formula, space group, functional, magnetic moment per atom [μB per atom]
trigonal Ba3 H12 Ir2, P-3m1, r²SCAN, 0.00
HfBBr, P-3m1, r2SCAN+rVV10, 0.00
rhombohedral Cl6 S1, R-3, r2SCAN+rVV10, 0.00
rhombohedral Al2 Hf1 Mg1 N4, R3m, r²SCAN, 0.00